Within LC-ωPBE-D3(BJ)/SMD//B3LYP-D4 with no outer waters and a literature proton hydration energy, the aqueous half-reaction [Cu(C6H6NO6)(H2O)2]⁻ + e⁻ ⇌ [Cu(C6H6NO6)(H2O)]²⁻ + H2O (ligand, in any protonation state: nitrilotriacetate) (remark: the same calculation in ωB97M-V/SMD missed its lab check; the method's mean absolute error on like measurements is 0.44 V) is found to have a standard redox potential (vs. SHE) of -0.34 V.

Within r²SCAN+rVV10//rev-vdW-DF2, solid Cr(C6H7N)(CO)3 (C6H7N has SMILES Nc1ccccc1) (molecular crystal, space group P-1, 2 formula units per primitive cell) (remark: the same calculation in rev-vdW-DF2 missed its lab check on differences between like compounds; melting and decomposition are ignored) is found to have a log10 vapour pressure (Pa) at 25 °C of -6.2, a log10 vapour pressure (Pa) at 125 °C of -0.6, a log10 vapour pressure (Pa) at 175 °C of 1.2, a log10 vapour pressure (Pa) at 225 °C of 2.7 and an equilibrium sublimation temperature at p = 1 Torr of 478 K.

Within r²SCAN+rVV10, one Bi atom on free-standing monolayer 1H-WS2 with O in place of one S of the upper face (remark: this method missed its lab check) is found to have an E_bind at the most favourable binding site, free-atom reference, positive when bound of 0.39 eV, a saddle-point energy for passing through, measured from the free-atom limit of 8.50 eV, an energy at the most stable site relative to bulk Bi of 2.15 eV, a transition-state energy for passing through the sheet, relative to bulk Bi of 11.05 eV, a lowest-energy-site energy with respect to an adatom on the pristine monolayer of -0.12 eV and a saddle-point energy for permeation through the sheet, relative to an adatom on the pristine sheet of 8.78 eV.

Within r²SCAN with a full core hole, an O atom (neighbours Ga at 1.85 Å (which has 4 O), Ga at 1.92 Å (4 O), Ga at 1.99 Å (4 O); 2.22 Å from the defect) at an O vacancy (charge +2; the missing O was bonded to 4 Ga; nearest metals Ga at 1.9 Å, Ga at 2.1 Å, Ga at 2.2 Å, Ga at 2.4 Å and Ga at 3.6 Å) in amorphous Ga-Zn oxide (Ga:Zn = 5:1) (remark: such values missed their lab check; a learned potential made the glass) is found to have a change in oxygen K-edge X-ray absorption onset energy from that of the same atom without the defect of 0.12 eV and an O K-edge XAS spectral centroid relative to that of the same atom in the absence of the defect of -0.51 eV.

An O atom (bonded to 1 In, 1 Ga and 1 Zn; 3.17 Å from the defect) at interstitial H (charge +1; as a hydroxyl; nearest metals Ga at 2.6 Å, In at 2.7 Å, In at 2.7 Å, Ga at 3.0 Å and Zn at 3.4 Å) in amorphous InGaZnO4 was studied in LAK on r²SCAN geometries (remark: such values missed their lab check; a learned potential made the glass; includes a lasting rearrangement of the glass), where its electric quadrupole coupling constant C_Q of the O-17 nucleus equals 3.75 MHz.

Within r²SCAN+rVV10, a gain peak (mostly the N-H stretch of NH bonded to two Mo and N) in the infrared difference spectrum (after less before, reacting groups only, field normal to the surface, 20 cm-1 line width) of the step N2H4 → NHNH2* + H* (N2H4 dissociates at a bond to H) on half a monolayer of O in threefold-hollow sites on Mo(110), 2×1 (1.1 nm² cell) (remark: such values missed their lab check in r2SCAN+rVV10; the product may have lower forms) is found to have a harm. freq. of 3384 1/cm.

Within HSE06 hybrid DFT, a Zn–Zn defect pair (ZnAl–ZnAl) in aluminum nitride (in its lowest form at each charge) (remark: not checked against measurements) is found to have a (−1/0) defect level above the top of the valence band of 0.71 eV, a ∂(ε(0/-1) − E_VBM)/∂P of -3 meV/GPa and a pressure coefficient of the energy separation from the (0/-1) level up to the CBM of 47 meV/GPa.

H_i defect in amorphous In-Ga-Mg oxide, cation ratio In:Ga:Mg = 1:1:1 (154-atom sample no. 4, Fermi level at the conduction band minimum, against ½H2) was studied in HSE06 (relaxed in HSE06) (remark: a learned potential made the glass; the activation energy is too high, to judge by measurements on In-Ga-Zn oxides), where its combined formation (lowest) and long-range migration energy, E_f + E_b, in the +1 charge state equals 0.71 eV.

An O–vacancy defect pair (ON–VN) in gallium nitride (charge +1, spin 1/2, about Cs symmetry, nucleus: Ga with 2 N at 1.96 Å and 1 O at 2.10 Å, with the most spin) was studied in HSE06 hybrid DFT (remark: the isotropic part lacks core polarization), where its smallest-magnitude principal value of the ⁶⁹Ga hyperfine tensor equals 1746 MHz, its ⁶⁹Ga A-tensor eigenvalue of intermediate magnitude equals 1754 MHz and its ⁶⁹Ga A-tensor eigenvalue of largest magnitude equals 1874 MHz.

Within RPBE ΔSCF on r²SCAN+rVV10 geometries, a surface Ta atom (bonded to 5 N, and to C of the adsorbate; 0.6 Å below the adsorbate-free surface's top heavy atom; one of 2 alike) beside intact adsorbed thiophene on bare cubic TaN(100), distorted (coverage 0.65 per nm²) (remark: its lab check passed, but had no case like this; the thin slab distorts; the surface is metastable, as it has a lower form; the slab is probably too thin, so it may be 0.4 eV off; its calibration, in a metal, may not carry over) is found to have a Ta 4f7/2 BE (vs. E_F, one-point calibration to experiment) of 23.71 eV.

A tellurium divacancy (VTe–VTe) in zinc telluride (in its lowest form at each charge) was studied in HSE06 hybrid DFT (remark: not checked against measurements), where its Ω_rel at q = 0 equals -21.4 Å3, its (dE_f/dε_∥)_min over orientations, (001) biaxial strain, tension positive, q = 0 equals 31 meV/%, its max. slope of formation energy vs. (001) biaxial tensile strain across orientational variants of the defect, charge 0 equals 114 meV/%, its strain sensitivity of the defect formation energy under [110] uniaxial tensile stress, signed minimum over orientations (q = 0) equals 3 meV/% and its rate of change of the formation energy with uniaxial-stress tensile strain along [110], q = 0, highest value over orientations equals 81 meV/%.

the gas-phase reaction WF6 + Si(OH)(OSiH3)3 → W(OH)F5 + SiF(OSiH3)3 (second reactant: a molecular model of a lone silanol; surface modeled: silica) was studied in ωB97M-V//ωB97X-D3(BJ), where its Eckart tunneling coefficient of the highest-lying transition state at 100 °C equals 1, its Eckart tunneling coefficient of the highest-lying transition state at 200 °C equals 1, its Eckart tunneling coefficient of the highest-lying transition state at 300 °C equals 1 and its Eckart tunneling coefficient of the highest-lying transition state at 400 °C equals 1.

Within detailed balance with unit sticking on r²SCAN+rVV10//rev-vdW-DF2, C₂H₆ adsorbed on Al/Cu-terminated θ-CuAl₂ (101) slab (remark: the same calculation in rev-vdW-DF2 missed its lab check on binding energies) is found to have a log10 k_des(200 °C) in s⁻¹ of 11.9, a log10 k_des(300 °C) in s⁻¹ of 12.1 and a log10 k_des(400 °C) in s⁻¹ of 12.2.

Within r²SCAN ΔSCF, an In atom (with a share of the trapped electrons; neighbours O at 2.09, 2.13 and 2.16 Å; nearest metal In at 2.85 Å; 2.69 Å from the defect) at interstitial H (charge -1; as a hydroxyl; nearest metals Ga at 2.4 Å, In at 2.7 Å, In at 2.7 Å, In at 2.9 Å and In at 3.1 Å) in amorphous In-Ga-Zn-O (In:Ga:Zn = 4:1:1) (remark: not checked against measurements; a learned potential made the glass; metals trap two of the electrons, and in HSE06 such forms are almost never as stable as charge +1; includes a lasting rearrangement of the glass; without the cell's charged background, about 0.2 eV higher per unit of positive charge) is found to have an indium 3d core-level binding energy minus its mean value in the film without defects of 0.61 eV.

Within HISS, a complex of one oxygen vacancy and 2 fluorine atoms near the interface of amorphous Al₂O₃ with the β-Ga₂O₃(2̄01) substrate (0.7 Å into the amorphous Al2O3 from interface 2) (remark: one site in one model; includes a wider rearrangement of the stack; the same calculation in HSE06 missed its lab check) is found to have a thermodynamic transition level ε(+1/0) relative to the β-Ga₂O₃ VBM of 1.48 eV.

Mn at the Zn position (MnZn) in zinc oxide (neutral, 5 unpaired electrons, 1e20 defects/cm³, averaged over directions) was studied in HSE06 (partly with r²SCAN force constants) + T-matrix and Boltzmann transport (remark: the same calculation in r2SCAN missed its lab check; leaves out scattering by the defect's spin or reorientation), where its phonon heat conductivity at a temperature of 200 K equals 89.6 W/mK, its phonon heat conductivity at a temperature of 400 K equals 36.2 W/mK and its phonon heat conductivity at a temperature of 600 K equals 21.6 W/mK.

Bi-doped β-Ga₂O₃ (C2/m, 4.17% of Ga sites substituted, 1.6×10²¹ cm⁻³) (periodic array of neutral dopants, site beside 6 O, at the undoped r2SCAN lattice, site symmetry m, no spin-orbit coupling) was studied in r2SCAN meta-GGA (remark: not checked against measurements), where its shift of the valence band maximum on doping, referenced to the host atomic cores equals -0.016 eV, its spectral weight P_Km(k) of the valence band edge state equals 91 % and its fraction of the valence band edge state on bismuth equals 0.2 %.

a bilayer of PtSSe (S-Pt-Se from the bottom) on GaS sliding from AbbA BcA to AbbA CaB stacking (sites lettered from the bottom, anions in capitals, strained to a common lattice) was studied in HSE06-D3(BJ) on r²SCAN+rVV10 geometries (remark: not checked against measurements), where its change in the electrostatic potential discontinuity, top-side minus bottom-side vacuum equals 92.3 mV and its switchable 2D sheet polarization (half the size of the change in dipole per area normal to the plane) equals 0.409 pC/m.

A C–Li defect pair (C_O–Liᵢ) in β-gallium(III) oxide (charge 0, spin 1/2, on the O site with 4 Ga at a mean 2.01 Å, about C1 symmetry, nucleus: C with 4 Ga at 1.92 to 2.23 Å and 1 Li at 2.17 Å, part of the defect and with the most spin) was studied in r²SCAN on HSE06 geometries (remark: this charge is never the stable one), where its net spin within the atom's Voronoi cell equals 0.673 electrons.

Within r2SCAN meta-GGA, a Ca–vacancy defect pair (CaAl–VAl) in theta-aluminum oxide [C2/m, No. 12] (in the lowest form on its migration path) (remark: depends on the cell's size; a rival form or path lies close; an unsure charge correction; not checked against measurements) is found to have a charge-state -4 relaxation volume, Fermi level pinned to the valence band edge of 12.6 Å3 and an Ω_rel for q = -4 with E_F at the conduction-band minimum of -16.2 Å3.

Within RPBE//r²SCAN+rVV10, the reaction HCl(g) → Cl(surface) + 1/2 H2(g) on Cl-covered Rh(111) at a coverage of 1.3 Cl atoms/nm², starting from the clean surface (0.75 nm² cell) (remark: r2SCAN+rVV10 missed its lab check; its electronic state is in doubt; r2SCAN+rVV10's magnetism here may be an artefact) is found to have an integral reaction energy at this coverage, averaged from zero coverage of -0.73 eV.

An O atom (neighbours Zn at 1.95 Å (which has 4 O), Zn at 2.03 Å (4 O), In at 2.06 Å (6 O), Zn at 2.26 Å (5 O)) in a-InZnO (In:Zn = 1:2) (defect-free, quenched sample 7, 1 eV broadening, energy scale calibrated to ZnO's measured peak) was studied in r²SCAN with a full core hole (remark: not checked against measurements; a learned potential made the glass), where its O K-edge absorption cross section at the 1st of 3 peaks equals 0.95 Mb, its O K-edge XAS peak cross-section (peak 2 of 3) equals 0.62 Mb and its peak absorption cross section σ_peak at the oxygen K edge (3rd peak out of 3) equals 0.41 Mb.

A C atom (in C2H5Zn; bonded to 2 H, C and Zn) of the adsorbed product of the step ZnEt2 → ZnEt* + Et* on pristine cobalt (0001) substrate (coverage 1.19 per nm²) was studied in PBEsol ΔSCF on r²SCAN+rVV10 geometries (remark: not checked against measurements; the product may have lower forms; the hole is probably overscreened in this small cell), where its core-level C 1s binding-energy shift (relative to C bonded to 2 H, C and Zn in gaseous ZnEt2, after adding the adsorbate-free surface's work function) equals -1.11 eV.

A free-standing 0.64 nm thick (110) film of OsAl [Pm-3m] (3 atomic layers, 300 K, current along [001]) was studied in PBEsol on rescaled r²SCAN geometries (remark: not checked against measurements), where its width-normalized ballistic conductance at ΔE_F = -0.2 eV equals 8.95 G₀/nm, its width-normalized ballistic conductance at ΔE_F = -0.1 eV equals 8.92 G₀/nm, its width-normalized ballistic conductance at ΔE_F = +0.1 eV equals 10.0 G₀/nm and its width-normalized ballistic conductance at ΔE_F = +0.2 eV equals 7.93 G₀/nm.

Within ωB97M-V/C-PCM//B3LYP-D4, the aqueous cleavage of the Ge-Ge bond of GeH2-Ge on an edge of a ten-atom cage cut from germanium and capped with H, as on a (100) face (a cluster model of germanium) by OH⁻ (3 further explicit waters, etchant at 1 mol/L, direct path with no adduct) (remark: this method missed its lab check) is found to have a G(reactant complex) − G(separated reactants) at 25 °C of 40.7 kJ/mol, a ΔG(TS1) vs. separated reactants (Ge-O forms, Ge-Ge breaks, H transfer, 25 °C) of 70.1 kJ/mol, a ΔG(INT) relative to isolated reactants (bond cleaved, new group on central atom, T = 25 °C) of 58.2 kJ/mol, a Gibbs energy ΔG of transition state 2 (transfer of hydrogen) relative to the infinitely separated reactants at 25 °C of 105.2 kJ/mol and a product-complex free energy at 25 °C, referenced to the free reactants of 58.3 kJ/mol.

Within transition-state theory on HSE06-D3(BJ)//r²SCAN+rVV10, the reaction O-GeH3* + O3 → O-GeH2(OOOH)* (oxidant's insertion; following O-H* + Ge2H6 → O-GeH3* + GeH4; the grafted Ge is bonded to one O of the surface; GeH3 = germyl) on hydroxylated (101) surface of α-cristobalite SiO₂, 4.9 OH nm⁻², all single silanols (1.63 nm² cell) (remark: not checked against measurements; one determinant describes ozone poorly) is found to have a common logarithm of the barrier-crossing frequency per free site, in s⁻¹, from the gas at 1 Torr and 100 °C of 0.1, a common logarithm of the barrier-crossing frequency per free site, in s⁻¹, from the gas at 1 Torr and 200 °C of 0.4, a common logarithm of the barrier-crossing frequency per free site, in s⁻¹, from the gas at 1 Torr and 300 °C of 0.6, a common logarithm of the barrier-crossing frequency per free site, in s⁻¹, from the gas at 1 Torr and 400 °C of 0.8, a log10(k/s⁻¹) from the adsorbed state at 100 °C of 7.5 and a log10(k/s⁻¹) from the adsorbed state at 200 °C of 8.3.

Within ωB97M-V/C-PCM//B3LYP-D4, the aqueous reaction of the HF₂⁻ ion with ZrF₃-NH₂ (a model cluster for the oxidised surface of zirconium nitride) that breaks the Zr–N bond (3 further explicit waters, etchant at 1 mol/L, a path on which the metal first binds the new group) (remark: this method missed its lab check; includes the metal's uptake of water; the metal may hold too few waters) is found to have a G(reactant complex) − G(separated reactants) at 25 °C of -175.4 kJ/mol, a ΔG at 25 °C from the separated reactants to the first transition state (Zr–F bond formation with hydrogen transfer) of -149.3 kJ/mol, a free energy of intermediate 1 (bond not yet cleaved, new ligand other than water bound to the metal) at 25 °C with respect to the separated reactants of -203.6 kJ/mol, a free energy of the second transition state (formation of the Zr–F bond) relative to the isolated reactants at 25 °C of -176.1 kJ/mol, a G(INT2) − G(separated reactants) at 25 °C (bond intact, new non-aqua ligand on the metal) of -240.8 kJ/mol and a relative Gibbs energy of TS3 (Zr-N scission, 25 °C, separated reactants = 0) of -203.5 kJ/mol.

Within r2SCAN meta-GGA, substitutional Zr replacing Hf at the monoclinic HfO₂ (110) twin boundary (charge 0, one solute atom per 1.15 nm²) (remark: not checked against measurements; the cut leaves faces that lie above the crystal's plain ones) is found to have a Rice-Wang change in work of separation per solute atom, solute at its most stable site on either fracture surface (negative if embrittling) of -0.16 eV, a change in ideal work of separation per area, solute in its most stable free-surface site on either side of -0.02 J m⁻² and a free-surface segregation energy ΔE_seg^FS in HfO₂, relative to the solute on a substitutional bulk site, for the most stable site on either fracture surface (negative = segregation favored) of -0.19 eV.

Pd in place of one Ni atom 4.4 Å below the Ni-terminated δ-Ni2Si(100) surface (axes b < a < c) was studied in r²SCAN+rVV10 on rescaled rev-vdW-DF2 geometries (remark: the same calculation in rev-vdW-DF2 missed its lab check on pure metals; the clean slab may be magnetic), where its incorporation energy of Pd in place of Ni with respect to crystalline Pd and ferromagnetic crystalline Ni equals 0.12 eV.

magnesium and tantalum co-doped Hf₀.₅Zr₀.₅O₂, antipolar orthorhombic phase (Pbca), at 6.25% and 12.5% of cation sites, respectively (stress-free, one quasi-random Hf13Zr13Ta4Mg2O64 cell) was studied in HSE06 on r²SCAN+rVV10 geometries (remark: not checked against measurements), where its HOMO offset relative to the polar orthorhombic Pca2_1 phase, with levels aligned at the anions equals 0.08 eV and its ΔE_CBM vs polar Pca21 phase (anion alignment) equals -0.14 eV.

A Cl atom (in Cl5Si2; bonded to Si; one of 4 alike) of the adsorbed product of the step O-H* + Si2Cl6 → O-Si(SiCl3)Cl2* + HCl (SiCl3 = trichlorosilyl) on hydroxylated bixbyite In2O3(111), with 3.4 bridging OH per nm² (coverage 0.56 per nm²) was studied in PBEsol ΔSCF on r²SCAN+rVV10 geometries (remark: its lab check passed, but had no case like this; the product may have lower forms), where its Cl 2p3/2 binding energy (referenced to the vacuum level of the adsorbate-free surface, calibrated to one measured line) equals 204.03 eV.

The W solute atom at the (0001) surface of ruthenium [P6₃/mmc, No. 194] (unreconstructed, with the B step (close-packed, with a triangular microfacet), on the vicinal (01-19) surface with terraces 10.5 Å wide on average, between A and B steps in turn, one W per 8.1 Å of step, with W in place of a top-layer Ru atom at the step's foot) was studied in DFT (PBEsol) (remark: converged only to about 0.04 eV), where its work function minus that of the bare surface equals -0.01 eV.